Relaxed structures from a DFT study of Cl substituting for Si at the coincidence interface of C54 TiSi2(001) with N-terminated TiN(111)

They can include metastable forms and reference structures, such as a clean host or a free molecule. Learned potentials proposed many of the starting structures, and made any amorphous part.

A periodic cell (N76Si80Ti97), relaxed in r2SCAN with the first 59 atoms held:
253
Lattice="11.873 4.1324 0 2.3153 12.3972 0 0.3063 0.0938 21.0042" pbc="T T T"
Ti 1.578 0.713 17.341
Ti 7.681 5.336 17.333
Ti 9.275 7.725 17.336
Ti 6.421 7.929 17.324
Ti 3.5 8.15 17.324
Ti 5.175 10.5 17.3
Ti 6.746 12.921 17.267
Ti 6.043 2.951 17.36
Ti 3.167 3.127 17.389
Ti 10.599 5.1 17.385
Ti 4.798 5.538 17.368
Ti 1.856 5.755 17.435
Ti 12.162 7.48 17.368
Ti 10.864 10.109 17.398
Ti 7.993 10.312 17.367
Ti 2.295 10.737 17.427
Ti 12.488 12.507 17.434
Ti 9.603 12.75 17.401
Ti 11.27 15.127 17.386
N 4.554 2.164 18.408
N 10.671 6.753 18.432
N 7.794 7.007 18.414
N 2.052 7.411 18.446
N 1.678 2.338 18.463
N 6.182 4.607 18.523
N 6.521 9.55 18.486
N 5.36 12.186 18.52
N 9.073 4.479 18.644
N 9.327 9.389 18.632
N 3.772 9.729 18.599
N 10.901 11.841 18.568
N 8.017 12.063 18.587
N 9.78 14.42 18.577
N 14.333 16.489 18.624
N 12.162 9.112 18.674
N 12.675 14.261 18.685
N 3.288 4.793 19.037
N 4.884 7.175 19.005
Ti 4.228 11.303 19.947
Si 6.691 12.444 19.869
Si 4.202 8.616 19.964
Ti 9.151 11.1 19.983
Si 9.044 5.598 20.117
Ti 6.818 7.095 20.14
Ti 11.35 15.359 20.13
Si 1.913 1.937 20.195
Ti 4.386 2.995 20.168
Si 6.701 4.378 20.225
Si 4.327 5.831 20.167
Ti 11.506 7.205 20.189
Si 9.211 8.439 20.199
Si 6.61 9.917 20.213
Si 9.079 14.273 20.209
Si 11.72 4.642 20.271
Ti 1.909 7.104 20.342
Si 11.635 9.757 20.302
Si 11.436 12.152 20.262
Si 13.279 13.705 20.264
Si 2.072 4.324 20.4
Ti 2.785 9.051 1.197
Si 7.547 11.81 1.222
Ti 5.232 13.237 1.175
Ti 9.968 4.932 1.283
Ti 5.22 4.975 1.304
Si 5.185 7.697 1.302
Ti 7.58 9.05 1.253
Si 9.972 10.423 1.349
Si 5.204 10.56 1.273
Si 2.747 11.763 1.273
Ti 9.928 13.184 1.272
Si 12.335 14.657 1.343
Si 0.548 2.248 1.413
Si 5.266 2.24 1.407
Si 7.54 3.528 1.373
Si 2.879 3.576 1.4
Si 2.92 6.314 1.368
Si 7.675 6.347 1.369
Si 9.934 7.646 1.382
Ti 12.388 9.079 1.457
Si 12.27 11.757 1.508
Si 2.884 2.19 3.446
Si 2.788 7.691 3.441
Ti 5.205 9.099 3.403
Si 2.872 10.466 3.41
Si 7.615 10.483 3.363
Si 5.127 11.851 3.38
Ti 0.478 0.786 3.453
Si 5.147 3.551 3.514
Si 9.888 3.554 3.481
Ti 7.57 4.935 3.515
Ti 2.838 4.952 3.523
Si 9.993 6.338 3.47
Si 5.255 6.371 3.468
Si 7.572 7.663 3.462
Si 12.308 7.651 3.523
Ti 9.991 9.052 3.505
Si 9.944 11.78 3.484
Ti 7.54 13.194 3.474
Ti 12.307 13.233 3.512
Si 9.937 14.594 3.501
Si 12.392 10.487 3.583
Si 11.053 5.444 5.524
Si 6.433 8.434 5.542
Si 3.999 9.796 5.54
Si 8.73 9.797 5.518
Ti 6.402 11.203 5.495
Si 3.921 1.454 5.606
Ti 1.594 2.846 5.637
Si 8.768 4.23 5.649
Si 1.592 5.501 5.64
Si 6.29 5.563 5.641
Ti 4.035 7.094 5.625
Si 1.808 8.537 5.58
Si 8.781 12.533 5.601
Si 4.068 12.574 5.571
Ti 13.488 15.233 5.586
Ti 6.348 2.865 5.706
Si 3.979 4.298 5.74
Ti 8.79 6.965 5.665
Si 11.228 8.448 5.655
Ti 11.153 11.065 5.744
Si 11.078 13.84 5.683
Si 10.908 6.855 7.49
Si 8.375 8.537 7.57
Si 6.329 9.861 7.57
Si 13.274 11.316 7.553
Si 11.137 4.126 7.677
Ti 6.331 7.035 7.709
Ti 8.767 11.043 7.71
Ti 3.977 11.234 7.672
Si 4.501 2.617 7.75
Si 2.231 3.934 7.816
Si 3.688 6.015 7.831
Si 11.05 12.509 7.823
Si 8.871 13.74 7.81
Ti 11.083 15.241 7.83
Si 6.482 4.391 7.891
Si 8.63 5.499 7.87
Si 4.314 8.619 7.852
Si 6.381 12.328 7.884
Si 13.43 14.026 7.87
Si 1.316 1.519 8.053
Si 11.365 9.647 8.057
Si 8.116 7.059 9.546
Si 9.521 9.329 9.507
Si 3.244 9.746 9.569
Ti 1.895 5.761 9.831
Si 7.375 10.893 9.813
Ti 10.516 5.141 9.91
Ti 12.141 7.548 9.864
Si 5.769 8.208 9.854
Ti 12.559 12.599 9.947
Ti 6.094 2.907 9.997
Ti 3.189 3.043 9.998
Ti 4.967 5.538 9.992
Si 3.907 12.249 9.964
Ti 9.673 12.643 9.997
Si 11.325 15.161 10.273
N 6.546 9.567 10.779
N 12.028 4.189 11.033
N 3.343 4.826 11.01
N 4.59 2.208 11.136
N 10.728 6.755 11.09
N 5.005 7.235 11.121
N 1.999 7.415 11.086
N 12.337 9.146 11.123
N 8.101 11.911 11.101
N 9.839 14.393 11.149
N 1.695 2.477 11.16
N 9.136 4.297 11.197
N 6.225 4.57 11.164
N 7.852 6.982 11.241
N 9.426 9.369 11.229
N 11.035 11.815 11.153
N 5.153 12.207 11.186
N 12.554 14.211 11.202
N 3.607 9.793 11.267
Ti 3.081 1.49 12.317
Ti 12.146 5.851 12.344
Ti 9.269 6.029 12.32
Ti 3.365 6.506 12.262
Ti 10.854 8.404 12.299
Ti 12.344 10.811 12.295
Ti 6.58 11.307 12.339
Ti 8.211 13.652 12.326
Ti 7.538 3.683 12.403
Ti 4.671 3.912 12.398
Ti 1.871 4.137 12.357
Ti 6.35 6.218 12.388
Ti 7.937 8.65 12.364
Ti 4.989 8.866 12.398
Ti 2.11 9.039 12.357
Ti 9.556 11.035 12.373
Ti 3.724 11.464 12.446
Ti 12.841 15.806 12.448
Ti 11.101 13.424 12.477
N 1.574 0.762 13.637
N 6.061 2.928 13.617
N 3.18 3.154 13.629
N 10.607 5.104 13.61
N 7.721 5.314 13.627
N 4.79 5.553 13.611
N 1.916 5.777 13.613
N 12.203 7.514 13.606
N 9.311 7.709 13.593
N 6.416 7.925 13.592
N 3.516 8.131 13.604
N 10.907 10.089 13.628
N 8.012 10.315 13.578
N 5.14 10.525 13.608
N 12.506 12.474 13.642
N 9.613 12.709 13.637
N 6.744 12.933 13.601
N 2.26 10.715 13.667
N 11.282 15.111 13.668
Ti 4.565 2.223 14.847
Ti 7.776 6.977 14.841
Ti 4.921 7.188 14.837
Ti 6.52 9.582 14.849
Ti 8.146 11.959 14.828
Ti 5.245 12.187 14.835
Ti 1.678 2.438 14.874
Ti 11.932 4.156 14.917
Ti 9.081 4.377 14.876
Ti 6.184 4.589 14.914
Ti 3.311 4.826 14.897
Ti 10.674 6.762 14.865
Ti 2.032 7.398 14.911
Ti 12.288 9.164 14.876
Ti 9.405 9.386 14.853
Ti 3.637 9.82 14.868
Ti 11.022 11.768 14.932
Ti 12.656 14.155 14.914
Ti 9.773 14.382 14.887
N 3.061 1.489 16.078
N 7.577 3.647 16.122
N 4.668 3.879 16.125
N 1.8 4.101 16.133
N 12.069 5.822 16.113
N 9.188 6.046 16.117
N 6.275 6.251 16.112
N 3.404 6.469 16.146
N 10.789 8.455 16.108
N 7.894 8.651 16.079
N 5.024 8.842 16.074
N 9.501 11.054 16.144
N 6.644 11.249 16.051
N 3.77 11.46 16.127
N 8.26 13.667 16.081
N 2.137 9.073 16.153
N 12.398 10.825 16.165
N 11.132 13.447 16.157
N 12.773 15.819 16.154

A periodic cell (ClN76Si79Ti97), relaxed in r2SCAN with the first 59 atoms held:
253
Lattice="11.873 4.1324 0 2.3153 12.3972 0 0.3063 0.0938 21.0042" pbc="T T T"
Ti 1.578 0.713 17.341
Ti 7.681 5.336 17.333
Ti 9.275 7.725 17.336
Ti 6.421 7.929 17.324
Ti 3.5 8.15 17.324
Ti 5.175 10.5 17.3
Ti 6.746 12.921 17.267
Ti 6.043 2.951 17.36
Ti 3.167 3.127 17.389
Ti 10.599 5.1 17.385
Ti 4.798 5.538 17.368
Ti 1.856 5.755 17.435
Ti 12.162 7.48 17.368
Ti 10.864 10.109 17.398
Ti 7.993 10.312 17.367
Ti 2.295 10.737 17.427
Ti 12.488 12.507 17.434
Ti 9.603 12.75 17.401
Ti 11.27 15.127 17.386
N 4.554 2.164 18.408
N 10.671 6.753 18.432
N 7.794 7.007 18.414
N 2.052 7.411 18.446
N 1.678 2.338 18.463
N 6.182 4.607 18.523
N 6.521 9.55 18.486
N 5.36 12.186 18.52
N 9.073 4.479 18.644
N 9.327 9.389 18.632
N 3.772 9.729 18.599
N 10.901 11.841 18.568
N 8.017 12.063 18.587
N 9.78 14.42 18.577
N 14.333 16.489 18.624
N 12.162 9.112 18.674
N 12.675 14.261 18.685
N 3.288 4.793 19.037
N 4.884 7.175 19.005
Ti 4.228 11.303 19.947
Si 6.691 12.444 19.869
Si 4.202 8.616 19.964
Ti 9.151 11.1 19.983
Si 9.044 5.598 20.117
Ti 6.818 7.095 20.14
Ti 11.35 15.359 20.13
Si 1.913 1.937 20.195
Ti 4.386 2.995 20.168
Si 6.701 4.378 20.225
Si 4.327 5.831 20.167
Ti 11.506 7.205 20.189
Si 9.211 8.439 20.199
Si 6.61 9.917 20.213
Si 9.079 14.273 20.209
Si 11.72 4.642 20.271
Ti 1.909 7.104 20.342
Si 11.635 9.757 20.302
Si 11.436 12.152 20.262
Si 13.279 13.705 20.264
Si 2.072 4.324 20.4
Ti 2.799 9.063 1.192
Ti 7.592 9.054 1.244
Si 7.566 11.812 1.212
Ti 5.251 13.254 1.181
Ti 9.989 4.945 1.287
Ti 5.232 4.979 1.304
Si 5.2 7.705 1.291
Si 5.213 10.577 1.264
Si 2.769 11.786 1.277
Ti 9.949 13.19 1.265
Si 12.354 14.679 1.328
Si 5.283 2.249 1.397
Si 0.572 2.257 1.434
Si 7.556 3.546 1.36
Si 2.885 3.571 1.405
Si 2.928 6.313 1.352
Si 7.695 6.351 1.36
Si 9.952 7.648 1.399
Si 9.982 10.414 1.355
Ti 12.402 9.069 1.475
Si 12.287 11.752 1.491
Si 7.678 10.477 3.348
Si 2.834 7.704 3.408
Ti 5.254 9.109 3.374
Si 2.903 10.481 3.402
Si 5.171 11.867 3.364
Ti 7.584 13.197 3.447
Ti 0.525 0.793 3.478
Si 2.924 2.219 3.495
Si 5.192 3.549 3.506
Si 9.941 3.557 3.479
Ti 7.623 4.943 3.503
Ti 2.892 4.967 3.51
Si 10.06 6.338 3.488
Si 5.306 6.387 3.452
Si 7.636 7.668 3.451
Ti 10.057 9.048 3.534
Si 9.988 11.79 3.483
Ti 12.337 13.245 3.467
Si 9.977 14.614 3.466
Si 12.374 7.638 3.611
Si 12.413 10.498 3.569
Ti 6.454 11.172 5.439
Si 6.481 8.421 5.501
Si 1.835 8.594 5.497
Si 4.058 9.781 5.497
Si 8.791 9.802 5.544
Si 4.003 1.412 5.582
Si 8.846 4.258 5.628
Si 11.151 5.492 5.588
Si 1.61 5.569 5.572
Si 6.37 5.606 5.617
Ti 4.064 7.102 5.604
Si 4.116 12.55 5.591
Si 8.846 12.555 5.586
Si 11.133 13.907 5.614
Ti 13.551 15.277 5.606
Ti 6.421 2.88 5.67
Si 4.082 4.381 5.703
Ti 8.837 6.982 5.674
Si 11.298 8.458 5.736
Ti 11.196 11.117 5.734
Ti 1.73 2.888 5.806
Si 1.76 7.226 7.419
Si 6.345 9.793 7.511
Si 4.486 2.873 7.598
Si 10.846 6.823 7.555
Si 8.463 8.551 7.626
Ti 4.026 11.115 7.639
Si 11.286 4.159 7.749
Ti 6.406 7.065 7.705
Ti 8.764 11.079 7.719
Si 11.034 12.7 7.73
Si 3.966 5.955 7.773
Si 6.455 12.193 7.807
Si 8.805 13.775 7.8
Si 13.461 14.007 7.844
Ti 11.117 15.273 7.819
Si 6.534 4.41 7.872
Si 8.677 5.502 7.856
Si 4.32 8.572 7.868
Si 2.219 1.196 8.009
Cl 1.669 4.073 8.258
Si 11.36 10.478 8.384
Si 9.641 9.334 9.512
Si 8.081 7.008 9.567
Si 3.239 9.723 9.589
Si 7.426 10.846 9.831
Ti 3.151 3.041 9.945
Ti 10.452 5.112 9.945
Ti 1.863 5.868 9.88
Si 5.764 8.196 9.858
Si 3.874 12.244 9.936
Ti 12.562 12.58 9.899
Ti 6.079 2.905 9.978
Ti 4.964 5.52 9.99
Ti 12.068 7.575 10.018
Ti 9.674 12.635 9.975
Si 11.313 15.146 10.272
N 6.544 9.558 10.773
N 12.006 4.199 11.015
N 3.323 4.839 11
N 4.551 2.203 11.079
N 1.644 2.486 11.133
N 10.674 6.744 11.132
N 4.994 7.233 11.12
N 1.994 7.442 11.101
N 12.314 9.162 11.148
N 8.093 11.915 11.096
N 9.817 14.393 11.133
N 9.102 4.287 11.203
N 6.211 4.563 11.161
N 9.398 9.383 11.227
N 11.012 11.83 11.19
N 5.127 12.192 11.174
N 12.531 14.203 11.206
N 7.837 6.977 11.256
N 3.596 9.793 11.287
Ti 3.054 1.503 12.289
Ti 3.354 6.508 12.266
Ti 12.325 10.818 12.315
Ti 6.552 11.32 12.326
Ti 8.183 13.656 12.306
Ti 7.519 3.679 12.402
Ti 4.647 3.906 12.38
Ti 1.865 4.139 12.366
Ti 12.12 5.855 12.354
Ti 9.243 6.024 12.354
Ti 6.329 6.21 12.39
Ti 10.813 8.416 12.35
Ti 7.921 8.653 12.363
Ti 4.975 8.863 12.405
Ti 2.085 9.044 12.353
Ti 9.531 11.04 12.377
Ti 3.708 11.47 12.439
Ti 11.077 13.431 12.474
Ti 12.821 15.805 12.455
N 1.562 0.763 13.634
N 6.043 2.926 13.61
N 3.167 3.151 13.622
N 10.594 5.101 13.621
N 7.699 5.309 13.638
N 4.777 5.55 13.608
N 1.903 5.781 13.619
N 12.192 7.518 13.615
N 9.291 7.711 13.609
N 6.402 7.923 13.595
N 3.506 8.133 13.607
N 10.892 10.099 13.645
N 7.995 10.319 13.577
N 5.128 10.529 13.604
N 12.491 12.484 13.647
N 9.595 12.713 13.633
N 6.725 12.936 13.587
N 2.251 10.718 13.668
N 11.267 15.111 13.672
Ti 4.549 2.221 14.833
Ti 7.764 6.98 14.842
Ti 4.912 7.187 14.845
Ti 8.136 11.962 14.828
Ti 5.237 12.189 14.83
Ti 1.669 2.437 14.875
Ti 11.922 4.157 14.918
Ti 9.071 4.374 14.881
Ti 6.17 4.586 14.914
Ti 3.3 4.825 14.892
Ti 10.666 6.76 14.871
Ti 2.027 7.401 14.916
Ti 12.282 9.167 14.889
Ti 9.393 9.388 14.862
Ti 6.513 9.587 14.85
Ti 3.628 9.822 14.868
Ti 11.012 11.771 14.933
Ti 12.649 14.16 14.914
Ti 9.758 14.385 14.886
N 3.056 1.489 16.076
N 7.57 3.647 16.124
N 4.661 3.876 16.124
N 1.795 4.1 16.134
N 12.065 5.822 16.116
N 9.182 6.045 16.119
N 6.27 6.249 16.113
N 3.399 6.466 16.147
N 10.784 8.455 16.11
N 7.888 8.651 16.08
N 5.019 8.843 16.073
N 9.495 11.057 16.145
N 6.638 11.251 16.051
N 3.767 11.461 16.127
N 8.252 13.669 16.078
N 2.132 9.074 16.154
N 12.393 10.828 16.167
N 11.125 13.45 16.157
N 12.768 15.82 16.157

A periodic cell (ClN76Si79Ti97), relaxed in r2SCAN with the first 59 atoms held:
253
Lattice="11.873 4.1324 0 2.3153 12.3972 0 0.3063 0.0938 21.0042" pbc="T T T"
Ti 1.578 0.713 17.341
Ti 7.681 5.336 17.333
Ti 9.275 7.725 17.336
Ti 6.421 7.929 17.324
Ti 3.5 8.15 17.324
Ti 5.175 10.5 17.3
Ti 6.746 12.921 17.267
Ti 6.043 2.951 17.36
Ti 3.167 3.127 17.389
Ti 10.599 5.1 17.385
Ti 4.798 5.538 17.368
Ti 1.856 5.755 17.435
Ti 12.162 7.48 17.368
Ti 10.864 10.109 17.398
Ti 7.993 10.312 17.367
Ti 2.295 10.737 17.427
Ti 12.488 12.507 17.434
Ti 9.603 12.75 17.401
Ti 11.27 15.127 17.386
N 4.554 2.164 18.408
N 10.671 6.753 18.432
N 7.794 7.007 18.414
N 2.052 7.411 18.446
N 1.678 2.338 18.463
N 6.182 4.607 18.523
N 6.521 9.55 18.486
N 5.36 12.186 18.52
N 9.073 4.479 18.644
N 9.327 9.389 18.632
N 3.772 9.729 18.599
N 10.901 11.841 18.568
N 8.017 12.063 18.587
N 9.78 14.42 18.577
N 14.333 16.489 18.624
N 12.162 9.112 18.674
N 12.675 14.261 18.685
N 3.288 4.793 19.037
N 4.884 7.175 19.005
Ti 4.228 11.303 19.947
Si 6.691 12.444 19.869
Si 4.202 8.616 19.964
Ti 9.151 11.1 19.983
Si 9.044 5.598 20.117
Ti 6.818 7.095 20.14
Ti 11.35 15.359 20.13
Si 1.913 1.937 20.195
Ti 4.386 2.995 20.168
Si 6.701 4.378 20.225
Si 4.327 5.831 20.167
Ti 11.506 7.205 20.189
Si 9.211 8.439 20.199
Si 6.61 9.917 20.213
Si 9.079 14.273 20.209
Si 11.72 4.642 20.271
Ti 1.909 7.104 20.342
Si 11.635 9.757 20.302
Si 11.436 12.152 20.262
Si 13.279 13.705 20.264
Si 2.072 4.324 20.4
Ti 2.793 9.062 1.198
Ti 7.588 9.059 1.247
Si 7.554 11.818 1.222
Ti 5.235 13.245 1.179
Ti 9.979 4.935 1.285
Ti 5.226 4.978 1.304
Si 5.197 7.7 1.296
Si 9.972 10.439 1.335
Si 5.208 10.569 1.265
Si 2.755 11.767 1.275
Ti 9.941 13.197 1.273
Si 12.35 14.675 1.333
Si 5.274 2.24 1.403
Si 0.553 2.265 1.413
Si 7.548 3.539 1.373
Si 2.884 3.577 1.399
Si 2.922 6.311 1.35
Si 7.68 6.343 1.362
Si 9.944 7.65 1.371
Ti 12.396 9.085 1.456
Si 12.287 11.761 1.498
Ti 0.508 0.794 3.437
Si 2.834 7.689 3.41
Si 7.591 7.669 3.444
Ti 5.218 9.105 3.382
Si 2.871 10.48 3.438
Si 7.631 10.485 3.357
Si 5.156 11.846 3.365
Si 2.905 2.197 3.457
Si 5.178 3.55 3.505
Si 9.927 3.544 3.498
Ti 7.611 4.94 3.521
Ti 2.854 4.967 3.503
Si 9.99 6.339 3.46
Si 5.274 6.376 3.465
Si 12.312 7.676 3.538
Ti 9.99 9.072 3.468
Si 9.957 11.796 3.484
Ti 7.556 13.202 3.476
Ti 12.306 13.25 3.481
Si 9.967 14.618 3.497
Si 12.394 10.503 3.564
Si 11.095 5.585 5.471
Si 6.45 8.41 5.503
Si 1.817 8.551 5.465
Si 4.035 9.778 5.526
Si 8.771 9.81 5.525
Ti 6.428 11.199 5.483
Si 4.105 12.524 5.533
Si 3.953 1.5 5.647
Ti 1.619 2.819 5.635
Si 1.565 5.464 5.609
Si 6.317 5.571 5.624
Ti 4.025 7.043 5.636
Si 11.178 8.541 5.629
Si 8.823 12.557 5.603
Ti 6.383 2.88 5.713
Si 4.011 4.257 5.671
Si 8.853 4.267 5.651
Ti 8.804 7.002 5.652
Ti 11.188 11.124 5.726
Si 11.117 13.88 5.663
Ti 13.519 15.285 5.701
Si 11.094 7.006 7.408
Si 1.793 7.124 7.416
Si 6.324 9.765 7.521
Si 8.433 8.557 7.595
Ti 6.378 7.046 7.701
Ti 8.749 11.072 7.71
Ti 3.972 11.179 7.663
Si 4.651 2.985 7.799
Si 3.817 5.718 7.792
Si 4.275 8.552 7.832
Si 11.043 12.6 7.795
Si 13.538 13.652 7.805
Si 8.828 13.776 7.828
Ti 11.197 15.261 7.833
Si 2.385 1.542 7.865
Si 1.756 4.003 7.863
Si 6.624 4.407 7.888
Si 8.699 5.574 7.873
Si 6.387 12.141 7.913
Cl 11.303 3.967 7.97
Si 11.47 10.247 8.306
Si 9.619 9.315 9.502
Si 8.085 7.078 9.567
Si 3.285 9.706 9.603
Ti 1.888 5.783 9.82
Si 5.721 8.227 9.837
Si 7.412 10.86 9.837
Ti 12.103 7.576 9.947
Ti 12.551 12.535 9.938
Ti 6.095 2.909 10.012
Ti 3.181 3.079 9.954
Ti 10.467 5.104 9.975
Ti 4.986 5.543 10.001
Si 3.963 12.272 9.952
Ti 9.665 12.628 9.995
Si 11.31 15.116 10.296
N 6.539 9.563 10.772
N 12.028 4.195 10.991
N 3.348 4.838 11.02
N 4.575 2.214 11.116
N 1.668 2.476 11.125
N 10.69 6.728 11.106
N 5.001 7.242 11.123
N 2.005 7.414 11.095
N 12.327 9.138 11.129
N 8.099 11.908 11.112
N 9.839 14.384 11.149
N 9.12 4.285 11.198
N 6.226 4.569 11.168
N 9.406 9.377 11.225
N 11.021 11.813 11.181
N 5.163 12.202 11.195
N 12.547 14.189 11.216
N 7.847 6.978 11.255
N 3.609 9.795 11.298
Ti 3.075 1.509 12.302
Ti 12.134 5.847 12.341
Ti 3.361 6.509 12.265
Ti 10.826 8.393 12.322
Ti 12.343 10.797 12.306
Ti 6.575 11.312 12.349
Ti 8.201 13.651 12.328
Ti 7.536 3.683 12.415
Ti 4.67 3.91 12.4
Ti 1.871 4.133 12.356
Ti 9.252 6.024 12.353
Ti 6.339 6.217 12.394
Ti 7.929 8.65 12.362
Ti 4.988 8.86 12.413
Ti 2.097 9.038 12.357
Ti 9.548 11.027 12.38
Ti 3.711 11.475 12.436
Ti 11.098 13.413 12.493
Ti 12.833 15.797 12.459
N 1.57 0.763 13.633
N 6.056 2.925 13.619
N 3.175 3.152 13.624
N 10.603 5.099 13.619
N 7.71 5.31 13.64
N 4.785 5.553 13.613
N 1.91 5.775 13.614
N 12.198 7.511 13.606
N 9.302 7.708 13.604
N 6.411 7.925 13.6
N 3.512 8.129 13.609
N 10.902 10.087 13.636
N 8.004 10.315 13.582
N 5.133 10.528 13.61
N 12.502 12.472 13.649
N 9.606 12.707 13.639
N 6.735 12.936 13.598
N 2.26 10.713 13.671
N 11.277 15.107 13.675
Ti 4.556 2.221 14.841
Ti 7.772 6.977 14.842
Ti 4.917 7.186 14.845
Ti 8.143 11.96 14.832
Ti 5.24 12.189 14.832
Ti 1.672 2.435 14.873
Ti 11.928 4.154 14.918
Ti 9.08 4.372 14.884
Ti 6.177 4.587 14.918
Ti 3.304 4.823 14.891
Ti 10.673 6.759 14.871
Ti 2.028 7.397 14.914
Ti 12.285 9.162 14.881
Ti 9.399 9.386 14.858
Ti 6.52 9.584 14.858
Ti 3.635 9.819 14.87
Ti 11.017 11.769 14.937
Ti 12.655 14.158 14.919
Ti 9.765 14.383 14.889
N 3.058 1.489 16.078
N 7.574 3.647 16.125
N 4.665 3.877 16.126
N 1.797 4.099 16.133
N 12.068 5.821 16.114
N 9.186 6.044 16.12
N 6.273 6.25 16.115
N 3.401 6.466 16.148
N 10.787 8.454 16.109
N 7.893 8.649 16.082
N 5.022 8.842 16.076
N 9.498 11.054 16.147
N 6.64 11.25 16.052
N 3.769 11.46 16.128
N 8.257 13.669 16.081
N 2.135 9.072 16.154
N 12.395 10.825 16.167
N 11.129 13.448 16.159
N 12.772 15.819 16.158
